First-principles data

With DFT (r2SCAN), we obtain for the Au_Rh defect in ScMnRh2 intermetallic in Fm-3m, No. 225 (on 1 of 16 sublattice sites) a lattice constant a of 6.269 Å, a mean distance from the doped site to its 8 nearest neighbours of 2.774 Å and a change in volume per atom of 1.155 %.

Calculations on the I_Se defect in Sc4BiTe2Se in P2/m, No. 10 (on 1 of 4 sublattice sites) with DFT (PBEsol) yield a lattice constant a of 7.073 Å, a lattice constant b of 4.080 Å, a lattice constant c of 7.098 Å, a mean distance from the doped site to its 6 nearest neighbours of 3.073 Å and a change in volume per atom of 1.881 %.

With DFT (r2SCAN), we obtain for the O_N defect (next to 1 Hf and 5 Zr) in hafnium zirconium nitride HfZr3N2 in Amm2, No. 38 (on 1 of 8 sublattice sites) a lattice constant a of 3.286 Å, a lattice constant b of 7.656 Å, a lattice constant c of 7.595 Å, a mean distance from the doped site to its 6 nearest neighbours of 2.280 Å and a change in volume per atom of -0.134 %.

With DFT (r2SCAN), we obtain for the zirconium vanadium silicide Zr2VSi2 in P4/mbm, No. 127 a lattice constant a of 6.671 Å and a lattice constant c of 3.807 Å.